Calculated properties

crystal; symmetry; functional; result
Eu1 I6 Sr2; C2/m; r²SCAN+rVV10; "mean Bader basin volume V_Bader of Sr 20.4 Å3; mean Bader basin volume V_Bader of Eu 22.4 Å3; mean Bader basin volume V_Bader of I 55.5 Å3"
P4 Rh7 Y2; Pmn2₁; r2SCAN; "mean Bader basin volume V_Bader of Y 14.3 Å3; mean Bader basin volume V_Bader of Rh 16.3 Å3; mean Bader basin volume V_Bader of P 14.3 Å3"
Cu1 Pt1 Si2 Zr1; I4̄m2; r2SCAN; "mean Bader basin volume V_Bader of Zr 14.5 Å3; mean Bader basin volume V_Bader of Pt 21.6 Å3; mean Bader basin volume V_Bader of Cu 11.7 Å3; mean Bader basin volume V_Bader of Si 13.9 Å3"
Er5 Si4; P2₁/c; r2SCAN; "mean Bader basin volume V_Bader of Er 17.2 Å3; mean Bader basin volume V_Bader of Si 29.0 Å3"
B2 Fe1 V2; P4/mbm; r2SCAN; "mean Bader basin volume V_Bader of V 8.6 Å3; mean Bader basin volume V_Bader of Fe 11.1 Å3; mean Bader basin volume V_Bader of B 9.3 Å3"
Br1 In1 La1; R3̄m; r²SCAN+rVV10; "mean Bader basin volume V_Bader of La 25.0 Å3; mean Bader basin volume V_Bader of In 31.4 Å3; mean Bader basin volume V_Bader of Br 39.2 Å3"
Al3 Ge4 Nd2; Cmce; r2SCAN; "mean Bader basin volume V_Bader of Nd 20.1 Å3; mean Bader basin volume V_Bader of Al 10.3 Å3; mean Bader basin volume V_Bader of Ge 27.6 Å3"
YNb4S8; P63/mmc; r2SCAN; "mean Bader basin volume V_Bader of Y 15.1 Å3; mean Bader basin volume V_Bader of Nb 13.2 Å3; mean Bader basin volume V_Bader of S 25.1 Å3"